Calculated properties

According to r2SCAN on HSE06 geometries, the N–vacancy pair (N_Si–Vac_Si) in silicon (Si) (charge 0, spin 1/2, about Cs symmetry, nucleus: Si with 3 Si at 2.33 to 2.34 Å, with the most spin) has an integrated spin magnetization in the atom's Voronoi volume of 0.527 electrons.